DFT results

MACE-MPA-0 (machine-learned potential) gives a (100)-oriented NaAlGe surface (P4/nmm) (10.5 Å film) a specific surface energy of 0.63 J/m2. DFT (PBEsol) gives the (001) surface of CdO (Fm-3m) (11.7 Å film) a specific surface energy of 0.68 J/m2. When CdO (Fm-3m) is measured, the mean surface energy is 0.5 J/m² (rough surface enthalpy from heat of dissolution of powder, heat of solution calorimetry). DFT (PBEsol) predicts that the (10-10) surface of wurtzite HgTe (P63mc) (16.0 Å film) has a specific surface energy of 0.16 J/m2. DFT (PBEsol) predicts that the (100) surface of Au3In (I4/mmm) (6.2 Å film) has a specific surface energy of 1.01 J/m2. DFT (LDA) gives a (100)-oriented ZrCoNiSi2 surface (I-4m2) (7.4 Å film) (remark: doubtful: it includes the strain energy of another functional's geometry) a specific surface energy of 2.76 J/m2. DFT (PBEsol) predicts that the (010) surface of InAl2P3 (Imm2) (5.9 Å film) has a specific surface energy of 1.02 J/m2. optB88-vdW predicts that a (11-20)-oriented ordered Hf0.5Zr0.5N surface (P-6m2) (4.7 Å film) (remark: doubtful: it includes the strain energy of another functional's geometry) has a specific surface energy of 2.81 J/m2. vdW-DF-C09 predicts that a (101)-oriented BaMn2P2 surface (I4/mmm) (7.2 Å film) (remark: doubtful: it includes the strain energy of another functional's geometry) has a specific surface energy of 1.65 J/m2. DFT (PBE) gives a (100)-oriented LaSi2NbO8 surface (I-4m2) (3.5 Å film) a specific surface energy of 0.70 J/m2. SevenNet-l3i5 (machine-learned potential) gives a (11-20)-oriented NbSiC2 surface (R3m) (9.6 Å film) a specific surface energy of 1.64 J/m2. DFT (PBEsol) predicts that the (11-20) surface of In3Al2P5 (R3m) (6.1 Å film) has a specific surface energy of 0.80 J/m2. PET-MAD-S 1.6 (machine-learned potential) gives a (001)-oriented marcasite-type copper diselenide surface (9.5 Å film) a specific surface energy of 0.39 J/m2. PET-OMat-S (machine-learned potential) gives the (11-20) surface of InGaAlAs3 (P3m1) (8.2 Å film) a specific surface energy of 0.51 J/m2. revPBE predicts that a (11-20)-oriented ordered Zr0.5Ti0.5Ge surface (R-3m) (7.6 Å film) (remark: doubtful: it includes the strain energy of another functional's geometry) has a specific surface energy of 1.62 J/m2. DFT (PBEsol) predicts that a (100)-oriented RuCuAl4 surface (I422) (11.9 Å film) has a specific surface energy of 1.84 J/m2. PET-MAD-S 1.6 (machine-learned potential) gives a (010)-oriented Ta3CN2 surface (Amm2) (4.5 Å film) a specific surface energy of 3.49 J/m2.